hexagonal FeWN2 in No. 194
functional: r2SCAN meta-GGA
highest magnetic moment on any atom: 3.41 Bohr magnetons
net magnetization: 1.19 T
absolute value of the spin polarization at EF: 100 %
E(lowest non-FM order) − E(FM): 18 meV per magnetic atom

cubic Hf2ReCu in No. 225
functional: r2SCAN+rVV10
ρ: 14.84 g/cm^3
energy relative to competing phases: 11 meV per atom
cohesion energy: 6.67 eV/atom
Fermi-level density of states: 0.60 per eV per atom

Cu: the Cu(111) surface with 2 Cu and 1 Si added, structure d3d9a1
functional: our DFT code (PBEsol)
energy relative to the starting structure: -0.24 eV

In knocked out of InP
functional: VASP (LDA)
recombination barrier: 0.534 eV
Ω_rel (pair): -8.39 Å^3